First-principles data

1. ordered PtS₀.₇₅Se₁.₂₅ (space group P3m1, No. 156), +2% biaxial strain in the (0001) plane: r2SCAN meta-GGA average DOS within approximately ±0.4 eV of the Fermi level 0.215 states/eV per atom
2. W2OF8 (space group C2/m): DFT-LDA average DOS within approximately ±0.4 eV of the Fermi level 0.490 states/eV per atom
3. WZrMo₂S₈ (space group P6̄m2, No. 187): rev-vdW-DF2 average DOS within approximately ±0.4 eV of the Fermi level 0.136 states/eV per atom
4. Sr₂Mg₂Au₂Si₃Ge (space group C2, No. 5): r2SCAN+SOC average DOS within approximately ±0.4 eV of the Fermi level 0.227 states/eV per atom, mixing enthalpy with respect to I4̄m2 SrMgAuSi₂ and I4̄m2 SrMgAuGe₂ -1.873 meV per atom
5. PtPbSe (space group Pca21), on the lattice of PtSnSe: r2SCAN meta-GGA average DOS within approximately ±0.4 eV of the Fermi level 0.144 states/eV per atom
6. LaZnAl2Ge (space group Fmm2): optB88-vdW average DOS within approximately ±0.4 eV of the Fermi level 0.448 states/eV per atom
7. FeB-type hafnium monosilicide (space group Pnma, No. 62): HSE06 hybrid DFT average DOS within approximately ±0.4 eV of the Fermi level 0.201 states/eV per atom
8. Rh₃Cu₆In₂Sn (space group C2/m, No. 12): DFT-LDA average DOS within approximately ±0.4 eV of the Fermi level 0.312 states/eV per atom